Formula; Symmetry; Theory; Real dielectric function ε1(633 nm); ε2 at 633 nm
ZrTiN2; R-3m; DFT (r2SCAN); -11; 2.9
intermetallic Rh2IrZn; Cm, No. 8; DFT (r2SCAN); -18; 30
yttrium rhodium silicide YRh2Si2; I4/mmm, No. 139; DFT (r2SCAN); -2.5; 17
YCoBC; P4/nmm; DFT (r2SCAN); -2.4; 15
intermetallic Sc4Ir3Ag; P4/mmm, No. 123; DFT (r2SCAN); -7.8; 13
SrPtIn4; Pmma; DFT (r2SCAN); -11; 30
silver hafnium fluoride Ag3HfF8; Pm-3m, No. 221; DFT (r2SCAN); 2.8; 0.01
Ca2MgNi4As3; P-4m2; DFT (r2SCAN); -3.8; 12
intermetallic La2CuAl3; Fmmm, No. 69; DFT (r2SCAN); 1.1; 16
lanthanum iridium gallium germanide LaIr2GaGe; P4/nmm, No. 129; DFT (r2SCAN); 4.5; 15
cesium aluminum silicide CsAlSi; P4/nmm, No. 129; r2SCAN+rVV10; 14; 5.5
YAgZnAl; F-43m; DFT (r2SCAN); -3.1; 37
intermetallic Nb2Ni2Ru; P4/mbm, No. 127; DFT (r2SCAN); 15; 30
BaRhZn2Ge; P4/mmm; DFT (r2SCAN); 8.4; 14
BaRh3Si2; P6/mmm; DFT (r2SCAN); -3.3; 18
intermetallic SrNi2Ga2; Fddd, No. 70; DFT (r2SCAN); -5.8; 11